DFT results

DFT-PBE predicts that rhombohedral Rb₄Th₃O₈ (R-3m, No. 166) has a crystal density of 6.16 g/cm^3 and an E_coh of 5.77 eV/atom. r²SCAN+U predicts that triclinic Li₅Mo₆O₁₂ (P-1, No. 2) has a crystal density of 5.40 g/cm^3 and a signed distance to the hull of all other phases (positive above) of 36 meV per atom. r²SCAN+U predicts that monoclinic Rb₆V₁₁O₂₈ (Cm, No. 8) has a crystal density of 3.65 g/cm^3 and a signed distance to the hull of all other phases (positive above) of 43 meV per atom. DFT-r2SCAN gives double perovskite Ca₂CrOsO₆ a crystal density of 6.25 g/cm^3, a signed distance to the hull of all other phases (positive above) of -43 meV per atom and an E_coh of 5.72 eV/atom. DFT-r2SCAN gives In2WO6 (P21212) a crystal density of 7.61 g/cm^3, a signed distance to the hull of all other phases (positive above) of 16 meV per atom and an E_coh of 5.35 eV/atom. DFT-r2SCAN gives tetragonal La₃Ni₄P₄O₂ (I4/mmm, No. 139) a crystal density of 6.31 g/cm^3, a signed distance to the hull of all other phases (positive above) of 11 meV per atom, an E_coh of 5.53 eV/atom and a density of states at the Fermi level of 0.40 per eV per atom. DFT-PBE gives cubic Mg₂IrH₇ (Fm-3m, No. 225) a crystal density of 5.53 g/cm^3, a signed distance to the hull of all other phases (positive above) of 112 meV per atom and an E_coh of 2.79 eV/atom. DFT-r2SCAN gives M'-type yttrium orthotantalate a crystal density of 7.53 g/cm^3, a signed distance to the hull of all other phases (positive above) of -67 meV per atom and an E_coh of 7.47 eV/atom. As measured, YTaO4 (M' monoclinic, P2/c) has a density of 7.55 g/cm³ (lightly doped phosphor).